H_i in a-In-Sn-O (In:Sn = 9:1), number of atoms: 153, sample index: 3 by r²SCAN (remark: a learned potential made the glass; not checked against measurements; the RPA puts such levels lower in energy) -> (+1/-1) transition level below the conduction band minimum (most stable site for each charge state, hydride only for charge -1) -1.47 eV, E_C − ε(+1/-1) with each charge state at its lowest-energy site -1.27 eV